Simulation summary

According to GGA-PBE, the neutral hydrogen interstitial (Hᵢ) in Ti₂ZrN₃ (P3̄m1, trigonal) (calculated in a cell of 24 atoms) has a largest shift of a host atom of 0.104 Å.
At the HSE06@PBE level, a (010)-cut slab of SnBaS₂ (t ≈ 12 Å, outermost Ba atoms replaced with Ca) shows a calculated band gap of 2.41 eV.
At the PBE+D3(BJ) level, MoZrSe₂Te₂ (Cm, monoclinic) shows a mean spacing of the layers of 7.029 Å.
At the GGA-PBEsol level, Mn₂SrBaO₆ (P6̄m2, hexagonal) (remark: not the ground state) shows a volume of 12.9 Å³/atom.
At the HSE06@PBE level, a freestanding sheet of SnGePI (Pmn2₁, orthorhombic) (1 layer thick) shows a calculated smallest direct gap of 1.538 eV.
At the PET-OMAD-S (machine-learned potential) level, Hf3As2S3 (P-62m) (remark: doubtful: the cell is unstable against strain in DFT) shows an elastic constant C11 of 230.2 GPa, an elastic constant C12 of 99.17 GPa, an elastic constant C13 of 33.08 GPa, an elastic constant C33 of 141.2 GPa and an elastic constant C44 of -1.95 GPa.
At the GGA-PBEsol level, the (11-20) surface of CoSe (P63/mmc) (7.1 Å film) shows a density of states within about 0.4 eV of the Fermi level of 0.769 states/eV per atom.
At the LDA level, Hf₄C₃N (Pm3̄m, cubic) shows a density of states within about 0.4 eV of the Fermi level of 0.194 states/eV per atom.
According to GGA-PBE, K(110) surface (Im3̄m, cubic) (thickness t = 3.7 Å) has a surface energy of 0.10 J/m2. Experiment gives K (bcc, Im-3m) a mean surface energy of 0.149 J/m².
At the GLLB-SC level, RuOs₃P₈ (C2/m, monoclinic) shows a hole mass (harmonic mean over directions) of 0.358 m_e.
At the GGA-PBEsol level, cotunnite-type BaH₂(010) surface (thickness t = 6.2 Å) shows an electron affinity of 0.95 eV.
According to r²SCAN, δ-WN (P6̄m2, hexagonal) has a lattice constant a of 2.857 Å, a lattice constant c of 2.900 Å, a density of 16.03 g/cm³, a mean distance to the nearest neighbour of 2.196 Å and a shortest distance between two atoms of 2.196 Å. Experiment gives it a = 2.893, c = 2.826 Å (hexagonal, WC type (Bh), possibly oxygen-containing) and a density of 15940 kg/m³ (hexagonal).
At the LDA level, VTiS₂(010) surface (Pmc2₁, orthorhombic) (thickness t = 17.4 Å) (remark: doubtful: it includes the strain energy of another functional's geometry) shows a surface energy of 1.98 J/m2.
At the GGA-PBE level, CuNiCo₃(010) surface (Imm2, orthorhombic) (thickness t = 3.5 Å) shows a magnetic moment of 1.24 μB/atom.
According to optB86b-vdW, AlFe(110) surface (Pm3̄m, cubic) (thickness t = 6.1 Å) (remark: doubtful: it includes the strain energy of another functional's geometry) has a surface energy of 2.42 J/m2.
According to r²SCAN, the (100) surface of PdNiGe2 (Pmn21) (3.5 Å film) has a density of states within about 0.2 eV of the Fermi level of 0.603 states/eV per atom.